{"formula": "calcium yttrium palladium boride CaYPd8B2", "sg": "P-31m, trigonal", "case": "neutral vacant B site (Va_{B}), 36-atom supercell", "xc": "HSE", "electronic DOS in a window of about ±0.4 eV centered on the Fermi energy [states/eV per atom]": 0.263}